tetragonal V₂Mn₄GeSi [P4/mmm]; HSE06; min. optical phonon freq. at Γ (imag. as negative) 187.0 cm^-1
orthorhombic Fe₃In₂Si₄ [Cmcm]; PET-OMat-S (machine-learned potential); min. optical phonon freq. at Γ (imag. as negative) 77.66 cm^-1